First-principles data

Compound  Space group  System  Theory  Remark  net spin moment [Bohr magnetons per atom]
C4 N4 Ta3 V1 Zr4  P3m1  -  r²SCAN  doubtful  0.23
O8 V3 W1  Pmmm  -  PBEsol  -  0.34
In3 O6 Ti1  R3  -  PBE+rVV10L  -  0.05
FePt  -  (110) film, about 8 Å thick, with Mo for the outermost Fe  PBEsol  doubtful  0.46
β-FeB  Pnma  (001) surface, 6.0 Å film  PBE  -  0.91
Cr2 Mg1 Se4  Fd-3m  -  mBJ  -  0.86
Ba3 O9 Ru2 Sn1  P-3m1  -  PBEsol  -  0.26
Au2 Ti1 (001)  I4/mmm  8.5-Å-thick slab  PBE  -  0.21